PBEsol run on orthorhombic YNaSSe (Cmmm) finished: volume per atom = 23 Å³/atom